| Compound | Symmetry | Case | Theory | Remark | Result |
|---|---|---|---|---|---|
| Hf2AgNi | Amm2, No. 38 | - | HSE12s | - | density of states N(E) averaged over approximately EF ± 0.2 eV 0.831 states/eV per atom; average electron speed at the Fermi level 2.749 10⁵ m/s |
| Ag5Sn | P-62m, No. 189 | -2% equibiaxial strain in (0001) | vdW-DF-cx | - | density of states N(E) averaged over approximately EF ± 0.2 eV 0.304 states/eV per atom |
| NbWTiC3 | P3m1, No. 156 | - | PBEsol | - | density of states N(E) averaged over approximately EF ± 0.2 eV 0.484 states/eV per atom; Hill shear modulus 60.95 GPa; Hill-averaged Young's modulus 167.2 GPa; elastic stiffness c11 298.5 GPa; elastic stiffness c12 176.8 GPa; elastic stiffness c13 172.9 GPa |
| BaAg2MoS4 | I222 | - | AM05 | not the ground state | density of states N(E) averaged over approximately EF ± 0.2 eV 0.291 states/eV per atom; degree of spin polarisation around EF 37.44 %; highest spin moment of any atom 1.290 μ_B |
| AgCuAl2 | Cmme, No. 67 | - | LDA | - | density of states N(E) averaged over approximately EF ± 0.2 eV 0.301 states/eV per atom |
| AlB2-type ScB2 | P6/mmm | +3% uniaxial strain along [0001], other dimensions held | PBEsol | - | density of states N(E) averaged over approximately EF ± 0.2 eV 0.326 states/eV per atom; average electron speed at the Fermi level 5.982 10⁵ m/s; E_strain 10.11 meV atom⁻¹; σ (uniaxial, tension positive) 10.79 GPa |
| Ra2ErMoO6 | Fm-3m, No. 225 | - | PBEsol | - | density of states N(E) averaged over approximately EF ± 0.2 eV 1.015 states/eV per atom; degree of spin polarisation around EF -87.86 %; highest spin moment of any atom 2.642 μ_B |
| Hf4AgC2S | P-6m2, No. 187 | - | HSE03 | - | density of states N(E) averaged over approximately EF ± 0.2 eV 0.434 states/eV per atom |